Compound, Space group, Functional, Result
monoclinic C₁₂H₁₀Na₂O₆P₂, "C2/c, no. 15", r²SCAN+rVV10, mean Bader charge (Na) 0.89 e; mean Bader charge (H) 0.19 e; mean Bader charge (C) -0.14 e; mean Bader charge (P) 3.68 e; mean Bader charge (O) -1.55 e
trigonal KNaNbCl₆, "P3̄1c, no. 163", r²SCAN+rVV10, nearest neighbours (Nb–Cl) 2.43 Å; nearest neighbours (Na–Cl) 2.76 Å; nearest neighbours (K–Cl) 3.07 Å
monoclinic TlCeP₂S₆, "P2₁/c, no. 14", DFT (r2SCAN), electron density of states mass 16 m_e; effective density of conduction states at 300 K 1.6e+21 per cm³; distance to the next conduction band of its spin 0.00 eV; distance to the conduction bottom of the other spin 0.81 eV; hole density of states mass 19 m_e; effective density of valence states at 300 K 2.2e+21 per cm³
triclinic CaPO₃F·2H₂O, "P1̄, no. 2", hybrid DFT (HSE06), calculated band gap 7.20 eV
monoclinic CsN₃S₂O₄, "P2₁/c, no. 14", DFT (r2SCAN), elastic constant (C11) 18.6 GPa; elastic constant (C12) 8.4 GPa; elastic constant (C13) 9.3 GPa; elastic constant (C22) 21.2 GPa; elastic constant (C23) 8.0 GPa; elastic constant (C33) 18.6 GPa
trigonal Ca₃Cu₂Zn₂Bi₄, "P3̄m1, no. 164", r²SCAN+rVV10, states at Fermi level with spin-orbit coupling 0.03 per eV per atom
CsFePaO5, C2/c, r²SCAN+U, mean Bader charge (Cs) 0.86 e; mean Bader charge (Fe) 1.88 e; mean Bader charge (Pa) 3.00 e; mean Bader charge (O) -1.15 e
triclinic AgBi₃O₂(PO₄)₂, "P1, no. 1", DFT (r2SCAN), field gradient Vzz (Ag) 12.1 ×10²¹ V/m²; field gradient's asymmetry (Ag) 0.85
MgCd4O5, I4/mmm, hybrid DFT (HSE06), calculated least direct gap 2.25 eV; calculated band gap with spin-orbit coupling 1.17 eV
ScRuSi2, Pnma, DFT (r2SCAN), interband ε2 (0.5 eV) 30; interband ε2 (0.75 eV) 21; interband ε2 (1 eV) 21; interband ε2 (1.25 eV) 19; interband ε2 (1.5 eV) 16; interband ε2 (2 eV) 20
monoclinic Ta₆Nb₃Ru, "P2₁/m, no. 11", DFT (r2SCAN), formation energy -0.12 eV/atom
orthorhombic YFe₂SiC, "Cmcm, no. 63", DFT (r2SCAN), elastic constant (C11) 224 GPa; elastic constant (C12) 106 GPa; elastic constant (C13) 116 GPa; elastic constant (C22) 256 GPa; elastic constant (C23) 41.9 GPa; elastic constant (C33) 276 GPa